Calculated properties

wurtzite ZnO (P63mc), Ag on Zn's site next to Ga on Zn's site, charge +1, spin 1/2, about C1 symmetry; r2SCAN on HSE06 geometries; net spin on all the Ag atoms: 0.37 electrons; net spin on all the Ga atoms: 0.00 electrons; net spin on all the O atoms: 0.58 electrons; net spin on all the Zn atoms: 0.05 electrons